Calculated properties

DFT (LDA) predicts that trigonal BaLaAu2As2 in P-3m1 (cell parameters taken from BaLaNi2As2) has a density of states N(E) averaged over approximately E_F ± 0.2 eV of 0.353 states/eV per atom.
DFT (LDA) gives trigonal Ga3NPSb in P3m1 (pressure: 6 GPa) (remark: doubtful) a density of states N(E) averaged over approximately E_F ± 0.2 eV of 0.202 states/eV per atom.
LDA (VWN) gives tetragonal PdNiSn4 in P4/mmm (pressure: 4 GPa) a density of states N(E) averaged over approximately E_F ± 0.2 eV of 0.430 states/eV per atom.
r2SCAN+rVV10 predicts that tetragonal YCo2NiB in P4/mmm has a density of states N(E) averaged over approximately E_F ± 0.2 eV of 0.151 states/eV per atom.
DFT-HSE06 gives trigonal Ti2PtSSe5 in P3m1 (pressure: 4 GPa) a density of states N(E) averaged over approximately E_F ± 0.2 eV of 0.102 states/eV per atom.
DFT-HSE06 predicts that Au4In3 in I4/mmm has a density of states N(E) averaged over approximately E_F ± 0.2 eV of 0.255 states/eV per atom.
LDA (VWN)+SOC predicts that tetragonal CaYRh2 in P4/mmm (remark: doubtful) has a density of states N(E) averaged over approximately E_F ± 0.2 eV of 0.434 states/eV per atom and a Fermi velocity averaged over the Fermi surface of 5.913 10⁵ m/s.
DFT (LDA) gives tetragonal Mg3Sc2Rh in P4/mmm (remark: doubtful) a density of states N(E) averaged over approximately E_F ± 0.2 eV of 0.534 states/eV per atom.